LC-ωPBE-D3(BJ)/SMD//B3LYP-D4 predicts that the breaking of the silicon–nitrogen bond of Si(CH3)(NH2)2-NHSiH3, a cluster mimicking SiCN, by the F⁻ anion with the NH4⁺ cation in water (with 3 extra water molecules treated explicitly, 1 mol L⁻¹ preassembled etchant, via an associative pathway) (remark: this method missed its lab check) has a Gibbs energy of the reactant complex relative to the separated reactants (25 °C) of 16.7 kJ/mol, a Gibbs energy of the first transition state relative to the separated reactants (Si-F forms, 25 °C) of 43.1 kJ/mol, a Gibbs energy of the first intermediate relative to the separated reactants (adduct, 25 °C) of -4.8 kJ/mol, a Gibbs energy of the second intermediate relative to the separated reactants (adduct, 25 °C) of 58.0 kJ/mol, a Gibbs energy of the third transition state relative to the separated reactants (H transfer, 25 °C) of 53.9 kJ/mol and a Gibbs energy of the third intermediate relative to the separated reactants (adduct, 25 °C) of 32.0 kJ/mol.
ωB97M-V/C-PCM//B3LYP-D4 gives HO2⁻ oxidation of the Si-Si bond in SiF3-Si(SiH3)2GeH3, a cluster model of SiGe, in water (microsolvated by 3 additional H2O, c(etchant) = 1 mol/L, oxidation in multiple steps) (remark: this method missed its lab check) a Gibbs energy of the reactant complex relative to the separated reactants (25 °C) of 18.9 kJ/mol, a Gibbs energy of the intermediate relative to the separated reactants (adduct, 25 °C) of -63.4 kJ/mol, a Gibbs energy of the second transition state relative to the separated reactants (Si-O forms, Si-Si breaks, O-O breaks and H transfer, 25 °C) of -25.6 kJ/mol and a Gibbs energy of the product complex relative to the separated reactants (25 °C) of -580.1 kJ/mol.